Calculated properties

Formula	Symmetry	Case	Theory	Remark	Result
CoNi2Al2	Imm2	(010) surface, 7.0 Å film	PBE	-	surface energy 2.0 J/m2
CaAl2Si2	-	(11-20) film, about 8 Å thick, with Y for the outermost Ca	PBE	-	density of states within about 0.2 eV of the Fermi level 0.471 states/eV per atom
rutile HfO₂ (001) surface	-	8.1 Å thick layer	LDA	doubtful: it includes the strain energy of another functional's geometry	surface energy 2.3 J/m2
Al₂AsN (010) surface	Cm	8.9 Å thick layer	LDA	-	ionization energy 4.5 eV
Be2GeSiAs4	I-4	S substituting for As, 1 in 16	r2SCAN	-	lattice constant a 5.374 Å; lattice constant c 10.70 Å; mean distance from the doped site to its 4 nearest neighbours 2.313 Å; change in volume per atom -0.436 %
gupeiite (Fe₃Si)	-	(110) surface plane, 7.8 Å thick layer	LDA	-	density of states within about 0.2 eV of the Fermi level 0.991 states/eV per atom; spin polarisation near the Fermi level -16.57 %; largest spin moment on one atom 2.483 μB
Ca3BAsO3	P63/mmc	neutral Ca vacancy (6-fold site), 48-atom cell, from the pure elements	PBE	-	defect formation energy 5.2 eV
TiNbGa₂ (110) surface	Pmmm	4.5 Å thick layer	PW91	doubtful: it includes the strain energy of another functional's geometry	surface energy 1.4 J/m2
AlBP₂	C2/m	-	r2SCAN	-	volume 16 Å³/atom
Zn₂SSe (112̄0) surface	P3m1	5.8 Å thick layer	HSE06@PBE	-	calculated band gap 3.6 eV
C54 TiSi2	Fddd	(010) surface, 10.2 Å film	r²SCAN+D3(BJ)	-	density of states within about 0.2 eV of the Fermi level 0.514 states/eV per atom
NiGe	-	film with its surfaces parallel to the (001) planes, approximately 12 Å thick, with Al on the outermost Ge sites	PBEsol	-	density of states within about 0.2 eV of the Fermi level 0.326 states/eV per atom
LiAlS2	R3m	-	HSE06	-	calculated smallest direct gap 2.654 eV
TiCoSi	Pnma	(100) surface, 9.1 Å film	LDA	-	calculated band gap 0.0 eV
TaNb₂Sb	Ama2	-	PBE	-	energy of formation -0.2 eV/atom
FeB₄	-	film with its surfaces parallel to the (010) planes, approximately 8 Å thick, with P on the outermost B sites	PBEsol	-	mean distance to the nearest neighbour 1.784 Å; height between the outermost atoms 8.149 Å; distance from a replaced site to the nearest atom of the rest of the film 1.933 Å